First-principles data

With HSE06, we obtain for the F-for-O substitution in amorphous Ga-Zn oxide with 5 Ga to every 1 Zn (O site, d(O–Ga) = 1.84, 1.86 Å and d(O–Zn) = 2.03 Å in the pristine structure, EF = E_CBM, chemical potentials from ½F₂ and ½O₂) (remark: a learned potential made the glass; not checked against measurements; one site in one model; it settled at another place or with other bonds) a formation energy (charge +1) of 0.10 eV.